With HSE, we obtain for rhombohedral ordered Al₀.₇₅In₀.₂₅As₀.₂₅Sb₀.₇₅ (space group R3m, rhombohedral) (remark: doubtful: it includes the strain energy of another functional's geometry) a formation energy referenced to the P4̄3m phases of Al₄AsSb₃ and In₄AsSb₃ of 7.757 meV/atom.